Simulation summary

Ni3In [No. 194], point defect Ag(In), substitution level 1/6 | PET-OMat-S (machine-learned potential) | substitution energy: 1.25 eV